Calculated properties

harmonic free energies on RPBE//rev-vdW-DF2 gives a NH₃ adlayer on the Al-terminated γ-TiAl(110) surface (slab cell with a surface area of 1.37 nm²) (remark: not checked against measurements; rough, and ignores reactions) an equilibrium coverage (200 °C, under 10 Pa of NH3) of 0.0 per nm², an equilibrium coverage (300 °C, under 10 Pa of NH3) of 0.0 per nm² and an equilibrium coverage (400 °C, under 10 Pa of NH3) of 0.0 per nm².
harmonic free energies on optB88-vdW//rev-vdW-DF2 gives a layer of adsorbed N atoms on Ni/Si-terminated NiSi(010) (lattice parameters b < a < c) (slab cell with a surface area of 1.16 nm²) (remark: not checked against measurements; rough, and ignores reactions; a lower bound, as no denser layer was counted) an equilibrium coverage (200 °C, under 10 Pa of N2) of 6.9 per nm², an equilibrium coverage (300 °C, under 10 Pa of N2) of 6.9 per nm² and an equilibrium coverage (400 °C, under 10 Pa of N2) of 6.9 per nm².
harmonic free energies on RPBE//rev-vdW-DF2 predicts that the (100) facet of δ-Ni₂Si (b < a < c setting), Ni-terminated, with adsorbed PF₃ (slab cell with a surface area of 1.05 nm²) (remark: not checked against measurements; rough, and ignores reactions) has an equilibrium coverage (200 °C, under 10 Pa of PF3) of 0.0 per nm², an equilibrium coverage (300 °C, under 10 Pa of PF3) of 0.0 per nm² and an equilibrium coverage (400 °C, under 10 Pa of PF3) of 0.0 per nm².
harmonic free energies on rev-vdW-DF2 gives an adlayer of atomic O on Co(0001) (0.85 nm² cell) (remark: not checked against measurements; rough, and ignores reactions) an equilibrium coverage (200 °C, under 10 Pa of O2) of 16.5 per nm², an equilibrium coverage (300 °C, under 10 Pa of O2) of 15.3 per nm² and an equilibrium coverage (400 °C, under 10 Pa of O2) of 14.1 per nm².